Within PBE, Nb [Fm-3m, #225] (remark: doubtful: the cell is unstable against strain in DFT) is found to have an elastic constant C11 of -16.43 GPa, an elastic constant C12 of 255.3 GPa and an elastic constant C44 of -52.40 GPa.

NaInCl4 [P3m1, #156] (lattice fixed to that of NaInBr4) was studied in PBE+D3(BJ), where its elastic constant C11 equals 10.36 GPa, its elastic constant C12 equals 1.57 GPa, its elastic constant C13 equals -18.84 GPa, its elastic constant C33 equals -33.68 GPa and its elastic constant C44 equals 2.74 GPa.

Ru3Ge2 [P-6m2, #187] was studied in PET-OMat-S (machine-learned potential), where its elastic constant C11 equals 227.7 GPa, its elastic constant C12 equals 218.3 GPa, its elastic constant C13 equals 128.0 GPa, its elastic constant C33 equals 320.2 GPa and its elastic constant C44 equals -6.74 GPa.

Within PET-OMAD-S+D3(BJ) (machine-learned potential), beta-Sn3N4 is found to have an elastic constant C11 of 143.1 GPa, an elastic constant C12 of 111.8 GPa, an elastic constant C13 of 72.31 GPa, an elastic constant C33 of 253.1 GPa and an elastic constant C44 of -14.20 GPa.